Simulation summary

Calculations on ScHf3Rh12 [P4/mmm] with r2SCAN yield a N(EF) including spin-orbit coupling of 0.87 per eV per atom and a cohesive energy Ec including the spin-orbit interaction of 6.06 eV per atom.
With r2SCAN, we obtain for SnPtPdSr [R3m] a N(EF) including spin-orbit coupling of 0.46 per eV per atom.
With r2SCAN, we obtain for SnNi2Hf2 [P42/mnm] a N(EF) including spin-orbit coupling of 0.42 per eV per atom.
Calculations on ZnIrMo [P4mm] with r2SCAN yield a N(EF) including spin-orbit coupling of 0.38 per eV per atom.
With r2SCAN, we obtain for Ag2In6Sn [C2/m] a N(EF) including spin-orbit coupling of 0.37 per eV per atom.
Calculations on La2IrAgZn [P21/m] with r2SCAN yield a N(EF) including spin-orbit coupling of 0.59 per eV per atom.
Calculations on Ba6P2I3Cl [C2/m] with r2SCAN+rVV10 yield a N(EF) including spin-orbit coupling of 0.41 per eV per atom.
With r2SCAN, we obtain for Sn3Ag5Sr2 [Ibam] a N(EF) including spin-orbit coupling of 0.36 per eV per atom.